| crystal | case | theory | remark | result |
|---|---|---|---|---|
| reaction IrCp(CO)2* → Ir(CO)2* + (Cp)* on Ir(211) precovered with 7.7 NH per nm² | 1.82 nm² cell | r2SCAN+rVV10//rev-vdW-DF2 | the same calculation in rev-vdW-DF2 missed its lab check on clean surfaces' barriers; the barrier may be too high, as the path starts above the reactants' lowest state | reaction barrier measured from the adsorbed reactant 0.48 eV; E$_a$,app (from the gas-phase reactant) -2.93 eV |
| elementary step HCOOH* → HCO* + OH* over Rh(211) at a (Cp) precoverage of 1.7 per nm² | 1.78 nm² cell | rev-vdW-DF2 | this method missed its lab check on clean surfaces' barriers; the search may have missed a lower arrangement of the layer | reaction barrier measured from the adsorbed reactant 0.63 eV; reverse activation barrier from the separately adsorbed products 1.15 eV |
| reaction MoCp(CO)2(NO)* → MoCp(CO)(NO)* + CO* on Mo(321) precovered with 10.8 O per nm² | 1.67 nm² cell | rev-vdW-DF2 | this method missed its lab check on clean surfaces' barriers | reaction barrier measured from the adsorbed reactant 0.89 eV; E$_a$,app (from the gas-phase reactant) -2.23 eV; TS energy shift, covered minus clean surface, gas-referenced 3.59 eV |
| surface reaction CH$_3$OH_ads → CH$_3$_ads + OH_ads on Ru(0001) with an O precoverage of 11.8 × 10¹⁴ atoms/cm² | 1.02 nm² cell | r2SCAN+rVV10//rev-vdW-DF2 | the same calculation in rev-vdW-DF2 missed its lab check on clean surfaces' barriers; the barrier may be too high, as the path starts above the reactants' lowest state | reaction barrier measured from the adsorbed reactant 2.32 eV; reverse activation barrier from the separately adsorbed products 1.88 eV; E$_a$,app (from the gas-phase reactant) 1.35 eV; TS energy shift, covered minus clean surface, gas-referenced 0.45 eV |